First-principles data

## lone Ru adatom on the Pb-alloyed Co(0001) surface, with Pb in 25% of top-layer sites
RPBE results
remark: the adatom is metastable, as it's lower once it enters or rearranges the surface; the added element's arrangement is assumed
distance to the nearest Co atom (at its lowest site): 2.42 Å
height above the clean surface's outermost atom (at its lowest site): 0.63 Å
Bader charge (at its lowest site): -0.29 e
magnitude of its Hirshfeld spin moment (at its lowest site): 1.67 μB